{"compound": "oxygen", "space_group": "P4₁2₁2, no. 92", "system": "at a pressure of 6 GPa", "method": "rVV10+SOC", "net magnetic moment μ [Bohr magnetons per atom]": 0.97}